Computed values

According to DFT (PBEsol), hexagonal AuHfB4 [P6/mmm, #191] (remark: doubtful: the cell is unstable against strain in DFT) has an elastic constant C11 of 443.2 GPa, an elastic constant C12 of 104.4 GPa, an elastic constant C13 of 123.0 GPa, an elastic constant C33 of 245.9 GPa and an elastic constant C44 of -193.8 GPa. At the BEEF-vdW level, rhombohedral KHCl2 [R-3m, #166] shows an elastic constant C11 of 13.00 GPa, an elastic constant C12 of 8.98 GPa, an elastic constant C13 of 11.34 GPa, an elastic constant C33 of 27.38 GPa and an elastic constant C44 of -0.05 GPa. According to PET-OMAD-S (machine-learned potential), tetragonal NaCsBr2 [P4/nmm, #129] (remark: doubtful: the cell is unstable against strain in DFT) has an elastic constant C11 of -18.73 GPa, an elastic constant C12 of 52.39 GPa, an elastic constant C13 of 4.26 GPa, an elastic constant C33 of 23.19 GPa and an elastic constant C44 of 2.64 GPa. According to PET-OMat-S (machine-learned potential), Sc5PdSi4 [P4/mmm] (remark: doubtful: the cell is unstable against strain in DFT) has an elastic constant C11 of 73.56 GPa, an elastic constant C12 of 150.0 GPa, an elastic constant C13 of 61.30 GPa, an elastic constant C33 of 126.5 GPa and an elastic constant C44 of 24.78 GPa. At the PET-MAD-S 1.6 (machine-learned potential) level, tetragonal In3Ag4MgCa2 [P-4m2, #115] shows an elastic constant C11 of 46.96 GPa, an elastic constant C12 of 52.43 GPa, an elastic constant C13 of 48.93 GPa, an elastic constant C33 of 84.96 GPa and an elastic constant C44 of 23.19 GPa. According to SevenNet-l3i5 (machine-learned potential), tetragonal Au6GdSi2 [P4/mmm, #123] has an elastic constant C11 of 100.8 GPa, an elastic constant C12 of 80.95 GPa, an elastic constant C13 of 98.47 GPa, an elastic constant C33 of 132.4 GPa and an elastic constant C44 of 5.48 GPa. According to PET-OMat-S (machine-learned potential), hexagonal Pt2Ge3 [P63/mmc, #194] has an elastic constant C11 of 155.5 GPa, an elastic constant C12 of 102.6 GPa, an elastic constant C13 of 85.19 GPa, an elastic constant C33 of 220.9 GPa and an elastic constant C44 of -19.37 GPa. At the PET-OMat-S (machine-learned potential) level, InGa2Se4 [P-42m] shows an elastic constant C11 of 36.71 GPa, an elastic constant C12 of 37.53 GPa, an elastic constant C13 of 22.07 GPa, an elastic constant C33 of 37.79 GPa and an elastic constant C44 of -25.48 GPa. At the PET-OMat-S (machine-learned potential) level, tetragonal Cu2CaGeSe4 [I-4, #82] shows an elastic constant C11 of 60.70 GPa, an elastic constant C12 of 44.26 GPa, an elastic constant C13 of 43.20 GPa, an elastic constant C33 of 65.44 GPa and an elastic constant C44 of -3.68 GPa. At the SevenNet-l3i5 (machine-learned potential) level, hexagonal Lu3O [P6322, #182] shows an elastic constant C11 of 62.21 GPa, an elastic constant C12 of 103.2 GPa, an elastic constant C13 of 49.43 GPa, an elastic constant C33 of 139.3 GPa and an elastic constant C44 of 8.31 GPa. According to PET-OMat-S (machine-learned potential), tetragonal NiBa2As2 [I4/mmm, #139] has an elastic constant C11 of 54.44 GPa, an elastic constant C12 of 30.66 GPa, an elastic constant C13 of 2.31 GPa, an elastic constant C33 of 67.39 GPa and an elastic constant C44 of -6.02 GPa. At the PET-OMat-S (machine-learned potential) level, tetragonal Zn4PbTe5 [I-4m2, #119] shows an elastic constant C11 of 60.95 GPa, an elastic constant C12 of 18.26 GPa, an elastic constant C13 of 30.90 GPa, an elastic constant C33 of 57.86 GPa and an elastic constant C44 of -147.4 GPa. According to SevenNet-0 (machine-learned potential), rhombohedral Al4AgLi3O8 [R-3m, #166] (remark: doubtful: the cell is unstable against strain in DFT) has an elastic constant C11 of 281.1 GPa, an elastic constant C12 of 81.71 GPa, an elastic constant C13 of 41.04 GPa, an elastic constant C33 of 362.9 GPa and an elastic constant C44 of -6.12 GPa. According to DFT (r2SCAN), tetragonal CdTa2 [I4/mmm, #139] (remark: doubtful: differences from other cells or methods may come from unequal k-meshes, smearings or other settings) has an elastic constant C11 of 181.6 GPa, an elastic constant C12 of 189.7 GPa, an elastic constant C13 of 108.2 GPa, an elastic constant C33 of 179.9 GPa and an elastic constant C44 of 103.9 GPa. According to PET-MAD-S 1.6 (machine-learned potential), Cs2LiRhF6 [Fm-3m] has an elastic constant C11 of 39.87 GPa, an elastic constant C12 of 46.83 GPa and an elastic constant C44 of 29.90 GPa. At the MACE-MPA-0 (machine-learned potential) level, CoPd2AuIn2 [P-4m2] shows an elastic constant C11 of 117.9 GPa, an elastic constant C12 of 103.2 GPa, an elastic constant C13 of 70.16 GPa, an elastic constant C33 of 167.2 GPa and an elastic constant C44 of -46.23 GPa. According to MACE-MPA-0 (machine-learned potential), hexagonal PbHgY [P63mc, #186] (remark: doubtful: it relaxed to a cell whose proportions differ from the given one's by over 8%) has an elastic constant C11 of 57.30 GPa, an elastic constant C12 of 58.32 GPa, an elastic constant C13 of 39.05 GPa, an elastic constant C33 of 44.33 GPa and an elastic constant C44 of 17.50 GPa. At the DFT (PBEsol) level, SrOsF6 [R-3] (on the lattice of BaOsF6) (remark: doubtful: the cells may differ in a second way, such as a distortion that only some of them made, so their differences needn't come from the stated change) shows an elastic constant C11 of 15.77 GPa, an elastic constant C12 of 53.69 GPa, an elastic constant C13 of 30.70 GPa, an elastic constant C33 of 82.59 GPa and an elastic constant C44 of -57.35 GPa. According to GFN1-xTB (tight binding), rhombohedral AgI3 [R-3m, #166] has an elastic constant C11 of 31.61 GPa, an elastic constant C12 of 21.09 GPa, an elastic constant C13 of 39.31 GPa, an elastic constant C33 of 132.7 GPa and an elastic constant C44 of 0.35 GPa. According to MACE-MPA-0+D3(BJ) (machine-learned potential), trigonal SrCu2Se2 [P-3m1, #164] (remark: doubtful: the cell is unstable against strain in DFT) has an elastic constant C11 of 113.0 GPa, an elastic constant C12 of 49.60 GPa, an elastic constant C13 of 44.04 GPa, an elastic constant C33 of 125.9 GPa and an elastic constant C44 of -13.82 GPa. At the SOGGA level, tetragonal Lu2Ca2O5 [P4/mmm, #123] (remark: doubtful: the cell is unstable against strain in DFT) shows an elastic constant C11 of 148.7 GPa, an elastic constant C12 of 157.8 GPa, an elastic constant C13 of 71.44 GPa, an elastic constant C33 of 142.2 GPa and an elastic constant C44 of 21.03 GPa. At the MACE-MPA-0 (machine-learned potential) level, trigonal CrMnMoO6 [P312, #149] (remark: not the ground state) shows an elastic constant C11 of -3.51 GPa, an elastic constant C12 of 428.8 GPa, an elastic constant C13 of 150.5 GPa, an elastic constant C33 of 290.0 GPa and an elastic constant C44 of -241.9 GPa. According to r2SCAN+rVV10, trigonal iridium triiodide [P-31m, #162] has an elastic constant C11 of 65.74 GPa, an elastic constant C12 of 20.81 GPa, an elastic constant C13 of 5.11 GPa, an elastic constant C33 of 20.74 GPa and an elastic constant C44 of 0.16 GPa. According to MACE-MPA-0 (machine-learned potential), cubic Ir3Si [Fm-3m, #225] has an elastic constant C11 of 134.5 GPa, an elastic constant C12 of 395.7 GPa and an elastic constant C44 of -1656 GPa.